Formula & Symmetry & Functional & V/N [Å³ per atom] \\
\hline
Sb1 Sc5 & No. 65 & MACE-MPA-0 (machine-learned potential) & 23.4 \\